HSE06-D3(BJ)//r2SCAN+rVV10 gives the etch step (*O)3SiF + HF(g) + MeOH(g) → (*O)2SiF2 + *OH + CH3OH(g) (HF breaking the Si-O back bond, with MeOH as the proton's relay) on α-cristobalite SiO2(101) surface with 4.9 single silanols/nm² (1.63 nm² supercell) (remark: not checked against measurements; a better way to the gas may need less) a desorption energy E_des of the volatile product of 0.60 eV.